When ZrGeTe3Se (Cmc21) is calculated with r2SCAN+rVV10 shifted to the HSE06 gap, the theoretical onset above band gap is 0.21 eV, the onset of direct absorption at 10 per μm is 1.55 eV, the direct absorption at 589 nm is 17 per μm and the efficiency of an ideal solar cell 0.5 μm thick by direct absorption is 25.2 %.
We ran r2SCAN shifted to the HSE06 gap on Mg<sub>3</sub>Zr<sub>2</sub>TiN<sub>6</sub> (C2/m) and found that its theoretical onset above band gap is 1.12 eV, its onset of direct absorption at 10 per μm is 3.06 eV, its direct absorption at 589 nm is 0.17 per μm and its efficiency of an ideal solar cell 0.5 μm thick by direct absorption is 7.6 %.
We ran r2SCAN+rVV10 shifted to the HSE06 gap on Cs<sub>3</sub>InSb<sub>2</sub> (Ibam) and found that its theoretical onset above band gap is 0.23 eV, its onset of direct absorption at 10 per μm is 1.87 eV, its direct absorption at 589 nm is 15 per μm and its efficiency of an ideal solar cell 0.5 μm thick by direct absorption is 26.2 %.
We ran r2SCAN+rVV10 shifted to the HSE06 gap on RbK₂VSe₄ (I4̄2m) and found that its theoretical onset above band gap is 0.03 eV, its onset of direct absorption at 10 per μm is 2.35 eV, its direct absorption at 589 nm is 4.6 per μm and its efficiency of an ideal solar cell 0.5 μm thick by direct absorption is 22.5 %.